Within r2SCAN+rVV10, CsRb2CuO2 [Pnnm] is found to have an electron effective mass along [010] of 0.42 mₑ, an electron effective mass along the a axis of 0.65 mₑ and an electron mass parallel to the c-axis of 0.72 mₑ.

monoclinic Ta₂Sm₂O₇Cl₂ [No. 12] was studied in r2SCAN, where its electron effective mass along [010] equals 1.1 mₑ and its m_e* at 2° from c equals 3.9 mₑ.

Within r2SCAN, trigonal PtCsIO₆ [No. 149] is found to have an effective mass of conduction electrons within the a–b plane of 1.4 mₑ and an electron mass parallel to the c-axis of 5.7 mₑ.

orthorhombic CrCa₃N₄ [No. 31] was studied in r2SCAN, where its electron effective mass along [010] equals 2.3 mₑ, its electron mass parallel to the c-axis equals 2.4 mₑ and its electron effective mass along the a axis equals 12 mₑ.

Within r2SCAN+U+rVV10, TiICl2 [Amm2] is found to have an electron effective mass along the a axis of 4.6 mₑ, an electron effective mass along [010] of 18 mₑ and an electron mass parallel to the c-axis of 19 mₑ.

Within r2SCAN+rVV10, monoclinic PtMn₂S₆ [No. 12] is found to have an electron effective mass along [010] of 0.58 mₑ, an effective electron mass at 5° to the a direction of 2.2 mₑ and an electron effective mass m_e* at 5° from the (001) normal of 10 mₑ.

ZnCl2 [P42/nmc] was studied in r2SCAN+rVV10, where its effective mass of conduction electrons within the a–b plane equals 0.37 mₑ and its electron mass parallel to the c-axis equals 0.43 mₑ.

Within r2SCAN+rVV10, ZrSe2 [P-6m2] is found to have an effective mass of conduction electrons within the a–b plane of 1.6 mₑ.